900 °C-grown Ge with 10^20.44/cm³ Ga doping and 10^20/cm³ Sn co-doping; our DFT code (r2SCAN) (remark: in holes, at the solubility limit); log10 of the doping limit in cm⁻³: 20.94
PdNa$_2$H$_6$ [No. 225]; r2SCAN+rVV10; formation energy per atom: -0.24 eV/atom
InMg$_2$AgTe$_4$ [No. 82]; HSE06; calculated minimum direct band gap: 1.85 eV
NiFeNb$_2$Si$_2$ [No. 122]; r²SCAN; formation energy per atom: -0.53 eV/atom
SnAlBa$_3$F$_5$ [No. 166]; LDA; net spin moment: 0.00 μB per atom
YCsO$_2$ [No. 194]; r2SCAN+rVV10; stabilisation energy of the self-trapped hole relative to the delocalised hole: 0.32 eV; position of the hole polaron level relative to the valence band edge: 1.20 eV
RuMg$_2$H$_6$ [No. 225]; r²SCAN; volume: 8.0 Å3/atom
ZnTe–CdTe mixed crystal with 10% CdTe and As impurities at a density of 10^19.29 cm⁻³ (growth conditions: 1000 °C, anion share 0.5); HSE (33% exchange) defect energies with mass action; common logarithm of the number of holes per cubic centimeter: 19.29; log10 of the compensating charge density in cm⁻³: 16.2; supersaturation expressed as a chemical potential difference: -0.0298 eV
Ca2ScP2I [P-3m1]; r²SCAN; net spin moment: 0.00 μB per atom
TaSn$_2$InO$_8$ [No. 15]; r²SCAN; formation energy per atom: -2.21 eV/atom
Sn3Pt2IrDy3(11-21) slab [P-62m, hexagonal]; PET-MAD; machine learning force field (MLFF) energy of nondissociative CH$_4$ adsorption at MLFF-relaxed geometries: -0.31 eV; co-adsorption energy of neighbouring CH$_4$ fragments from a machine-learning interatomic potential at its own optimised geometries: -0.32 eV
Na-doped SnSe (10^16.3 cm⁻³) grown at 550 °C with an anion share of 1; VASP (PBEsol with hybrid band edges); common logarithm of the number of holes per cubic centimeter: 19.20; log₁₀ of the solute saturation concentration in cm⁻³: 20.16; supersaturation expressed as a chemical potential difference: -0.808 eV